Computed values

Compound & Symmetry & System & Theory & Remark & Result \\
\hline
non-crystalline In–Ga–Zn oxide with [In]:[Ga]:[Zn] = 1:1:2 & - & In atom (bonded to 5 O; 3.91 Å from the defect) at interstitial H (charge -1; as H on metal; nearest metals Zn at 1.6 Å, Zn at 1.9 Å, Zn at 2.6 Å, Ga at 2.8 Å and Zn at 3.2 Å) & DFT (r2SCAN) & not checked against measurements; a learned potential made the glass; usually not the lowest form at this charge; without the cell's charged background, about 0.2 eV higher per unit of positive charge; with the core hole its sign may differ & initial-state In 1s binding-energy shift (relative to its element's mean in the defect-free film) -0.04 eV; initial-state In 1s binding-energy shift (relative to the same atom without the defect) -0.03 eV \\
3C-SiC & F-43m & Ru on C's site, neutral & PBEsol (partly with r²SCAN force constants) + T-matrix and Boltzmann transport & the same calculation in r2SCAN missed its lab check; may not be converged in the phonon mesh; rough, as it's largely extrapolated to long waves; from a small supercell, whose images affect the defect strongly & lattice thermal conductivity at 300 K (1e21 defects/cm³) 54.3 W/(m K) \\
non-crystalline In–Ga–Zn oxide with [In]:[Ga]:[Zn] = 4:1:1 & - & H atom (neighbours In at 1.77 Å (which has 4 O); nearest O at 2.56 and 2.58 Å) at interstitial H (charge -1; as H on metal; nearest metals In at 1.8 Å, In at 2.5 Å, In at 2.9 Å, Zn at 3.3 Å and Zn at 3.5 Å) & HSE06 on r²SCAN geometries & such values missed their lab check, which had only other elements; a learned potential made the glass; usually not the lowest form at this charge; includes a lasting rearrangement of the glass & quadrupole coupling C_Q of ²H 0.058 MHz; field-gradient asymmetry η 0.04 \\
the aqueous cleavage of the Si-Si bond of Si(OH)3-SiH3 (a cluster model of silicon) by HF & - & 1 further explicit water, etchant at 1 mol/L, associative path & ωB97M-V/C-PCM//B3LYP-D4 & this method missed its lab check & Gibbs energy barrier at 25 °C (largest rise from the reactants or any minimum reached first) 110.2 kJ/mol; log10 of the Eyring rate per bond in s⁻¹ (25 °C, 1 mol/L of etchant) -6.5 \\
the reaction Rh(acac)(CO)2* → Rh(CO)2* + acac* on Rh(111) precovered with 10.2 H per nm² & - & 1.57 nm² cell, acac: acetylacetonate & harmonic transition-state theory on RPBE//rev-vdW-DF2 & the barrier may be too high, as the path starts above the reactants' lowest state; may be too fast, as any rise to the separated fragments isn't counted & log10 of the forward rate constant in s⁻¹ (200 °C) -2.8; log10 of the forward rate constant in s⁻¹ (300 °C) 0.0; log10 of the forward rate constant in s⁻¹ (400 °C) 1.9; log10 of the reaction probability per collision from the gas (300 °C, if the layer doesn't block it) -16.3 \\
a free-standing (111) film of 5 cation layers cut from polar orthorhombic (Pca21) Hf0.5Zr0.5O2 & - & polar axis c, Hf and Zr in alternate planes, with 1 × (O replaced by N on the positive face and H⁺ added on the negative face) per 45 Å² cell & one-shot HSE06 on r²SCAN+rVV10 orbitals and geometries & this method missed its lab check; sensitive to the arrangement of H; the k-mesh can miss a band edge & ionisation energy (from the bulk band edge, polarization's positive face) 7.88 eV; ionisation energy (from the bulk band edge, polarization's negative face) 7.16 eV \\
gas-phase electron-impact dissociative ionization SeH(NCO) + e⁻ → NCO⁺ + SeH + 2e⁻ & - & - & CCSD(T)//ωB97X-D3(BJ) & not checked against measurements & thermochemical threshold energy at 0 K 14.16 eV \\
InGaZnO$_{4}$ (amorphous, low density, 5.24 g/cm³) & - & O atom (neighbours Zn at 2.01 Å (which has 4 O), Zn at 2.01 Å (4 O), In at 2.15 Å (6 O), In at 2.24 Å (6 O); 2.38 Å from the defect) at an O vacancy (charge +2; the missing O was bonded to 2 In and 1 Zn; nearest metals In at 2.0 Å, In at 2.1 Å, Zn at 2.3 Å, Ga at 3.1 Å and Zn at 3.2 Å) & LAK on r²SCAN geometries & such values missed their lab check; a learned potential made the glass; includes a lasting rearrangement of the glass & quadrupole coupling C_Q of ¹⁷O -2.22 MHz; field-gradient asymmetry η 0.63 \\
amorphous In-Ga-Zn oxide (In:Ga:Zn = 1:1:4) & - & Zn atom (neighbours O at 1.94, 1.98 and 2.00 Å; nearest metal Ga at 2.80 Å; 1.84 Å from the defect) at an O vacancy (charge +1; the missing O was bonded to 1 Ga and 2 Zn; nearest metals Zn at 1.8 Å, Ga at 1.9 Å, Zn at 2.3 Å, Zn at 3.5 Å and Zn at 3.6 Å) & DFT (r2SCAN) & not checked against measurements; a learned potential made the glass; the isotropic part lacks core polarization; this form is never the stable one in HSE06 & isotropic ⁶⁷Zn hyperfine coupling 174 MHz; principal ⁶⁷Zn hyperfine value (smallest in size) 165 MHz; principal ⁶⁷Zn hyperfine value (middle in size) 165 MHz; principal ⁶⁷Zn hyperfine value (largest in size) 190 MHz \\
Si(111) with a single hydrogen atom chemisorbed on each first-layer silicon atom & - & etch step (*Si)GeHCl2 → *SiH + GeCl2(g) (GeCl2 leaving), 1.15 nm² cell & r²SCAN+rVV10 & this method missed its lab check on barriers & activation barrier 1.59 eV; reverse barrier (from the adsorbed products) 1.04 eV \\
amorphous HfO$_{2}$ with 6.7 OH/nm² & - & reaction O-H* + Ru(cymene)(chd) → O-Ru(cymene)(chd·H)* (Ru(cymene)(chd) = (1,3-cyclohexadiene)(p-cymene)ruthenium), 1.19 nm² cell, gas at 10 Pa & transition-state theory on optB88-vdW//r²SCAN+rVV10 & r2SCAN+rVV10 missed its lab check on sticking probabilities; a lower path may exist; one patch of a glass that a learned potential made & Arrhenius activation energy of the reaction from the adsorbed state (250 °C) 1.03 eV; log10 of the rate constant of the reaction from the adsorbed state in s⁻¹ (250 °C) 2.1; log10 of the reverse rate constant in s⁻¹ (250 °C) 7.6; log10 of the forward rate per site in s⁻¹, ignoring the reverse reaction (250 °C) 1.7 \\
CH$_{2}$CC(O)CCHCHC(ads) on Ir(111) & - & - & RPBE//rev-vdW-DF2 & the same calculation in rev-vdW-DF2 missed its lab check & formation energy (against CH4(g), H2O(g) and H2(g)) 9.89 eV \\